SC16 gallium arsenide, -4.5% uniaxial strain along [111], other dimensions held
functional: PET-MAD-S 1.6 (machine-learned potential)
energy relative to the unstrained cell: 18.39 meV/atom
uniaxial stress, positive in tension: -6.423 GPa

Bi2OS2 (space group P4/nmm), -2.25% biaxial strain in the (001) plane
functional: PET-MAD-S 1.6+D3(BJ) (machine-learned potential)
energy relative to the unstrained cell: 12.62 meV/atom
mean in-plane stress, positive in tension: -4.210 GPa

In4AlP4Sb (space group R3m), +1% uniaxial strain along [0001], other dimensions held
functional: r2SCAN
energy relative to the unstrained cell: 0.997 meV/atom
uniaxial stress, positive in tension: 1.244 GPa

Wadsley–Roth Nb12WO33, +0.5% biaxial strain in the (100) plane
functional: r2SCAN
energy relative to the unstrained cell: 0.559 meV/atom
mean in-plane stress, positive in tension: 1.264 GPa

Cd3HgS2Se2 (space group R3m), -0.8% biaxial strain in the (11-20) plane
functional: PET-OMat-S (machine-learned potential)
energy relative to the unstrained cell: 0.841 meV/atom
mean in-plane stress, positive in tension: -0.606 GPa

Nb3MoRu2 (space group P4/mmm), +1.5% uniaxial strain along [001], other dimensions held
functional: revTPSS
energy relative to the unstrained cell: 3.702 meV/atom
uniaxial stress, positive in tension: 5.704 GPa

RuSn2 (space group I4/mcm), -1.6% uniaxial strain along [100]
functional: PET-OMat-S (machine-learned potential)
energy relative to the unstrained cell: 2.307 meV/atom
uniaxial stress, positive in tension: -2.358 GPa

Ti3Al (trititanium aluminide) (space group P6_3/mmc), +1.8% shear strain between [1-100] and [0001]
functional: PBEsol
energy relative to the unstrained cell: 1.023 meV/atom
shear stress: 1.135 GPa

YScTaNbO8 (space group P2), +2% uniaxial strain along [100]
functional: r2SCAN
energy relative to the unstrained cell: 2.654 meV/atom
uniaxial stress, positive in tension: 3.654 GPa

RbErS2 (space group R-3m), -1% uniaxial strain along [1-100]
functional: SevenNet-0 (machine-learned potential)
energy relative to the unstrained cell: 0.521 meV/atom
uniaxial stress, positive in tension: -0.608 GPa

Cu2CdSiTe4 (space group Ama2), +2.25% shear strain between [100] and [010]
functional: PBEsol
energy relative to the unstrained cell: 0.644 meV/atom
shear stress: 0.334 GPa

NbCr3Al2C2 (space group P3m1), -1% biaxial strain in the (0001) plane
functional: r2SCAN
energy relative to the unstrained cell: 2.904 meV/atom
mean in-plane stress, positive in tension: -3.978 GPa

Y3ZrRh4 (space group P4/mmm), +1% biaxial strain in the (001) plane
functional: PET-OMAD-S (machine-learned potential)
energy relative to the unstrained cell: 1.528 meV/atom
mean in-plane stress, positive in tension: 1.281 GPa

VWGe4 (space group C2/m), -2.4% biaxial strain in the (100) plane
functional: PET-MAD-S 1.6 (machine-learned potential)
energy relative to the unstrained cell: 18.84 meV/atom
mean in-plane stress, positive in tension: -9.016 GPa

Y6PbGe3Si4 (space group P1), -4.5% biaxial strain in the (001) plane, other dimensions held
functional: MACE-MPA-0 (machine-learned potential)
energy relative to the unstrained cell: 59.45 meV/atom
mean in-plane stress, positive in tension: -10.47 GPa

ordered AlAs0.8Sb0.2 (space group I-4), +2.25% uniaxial strain along [001]
functional: PET-MAD-S 1.6 (machine-learned potential)
energy relative to the unstrained cell: 2.688 meV/atom
uniaxial stress, positive in tension: 1.593 GPa

A15 Ta3Au (space group Pm-3n), +2.4% uniaxial strain along [110]
functional: EAM (force field)
energy relative to the unstrained cell: 3.923 meV/atom
uniaxial stress, positive in tension: 2.830 GPa

Nb8Au (space group I4/mmm), +2% biaxial strain in the (001) plane
functional: GFN1-xTB (tight binding)
energy relative to the unstrained cell: 5.036 meV/atom
mean in-plane stress, positive in tension: 2.028 GPa

TiNbZn4 (space group F-43m), -3% biaxial strain in the (001) plane
functional: PET-MAD-S 1.6 (machine-learned potential)
energy relative to the unstrained cell: 23.84 meV/atom
mean in-plane stress, positive in tension: -9.113 GPa

CuZr (space group Cm), -3% uniaxial strain along [001]
functional: MEAM (force field)
energy relative to the unstrained cell: 7.782 meV/atom
uniaxial stress, positive in tension: -4.883 GPa

PdHF6 (space group C2/m), -1.5% biaxial strain in the (001) plane
functional: optB88-vdW
energy relative to the unstrained cell: 0.992 meV/atom
mean in-plane stress, positive in tension: -0.954 GPa

CoIn3 (space group P4_2/mnm), +0.75% uniaxial strain along [110]
functional: r2SCAN
energy relative to the unstrained cell: 0.405 meV/atom
uniaxial stress, positive in tension: 0.874 GPa

β-indium monoselenide (space group P6_3/mmc), +1.12% shear strain between [11-20] and [1-100]
functional: r2SCAN+D3(BJ)
energy relative to the unstrained cell: 0.271 meV/atom
shear stress: 0.263 GPa

In3Ga3PSb5 (space group Pmm2), -2.4% biaxial strain in the (001) plane
functional: PET-MAD-S 1.6 (machine-learned potential)
energy relative to the unstrained cell: 8.017 meV/atom
mean in-plane stress, positive in tension: -2.316 GPa